InAlP₂ (P-4m2), Sb dopant on an In site / DD-RSH-CAM / distance from the Sb atom to its nearest neighbour, P (charge +2) 2.50 Å / displacement of the Sb atom from the lattice site (charge +2) 0.02 Å / distance from the Sb atom to its nearest neighbour, P (charge +1) 2.58 Å / displacement of the Sb atom from the lattice site (charge +1) 0.01 Å / distance from the Sb atom to its nearest neighbour, P (charge 0) 2.64 Å / displacement of the Sb atom from the lattice site (charge 0) 0.03 Å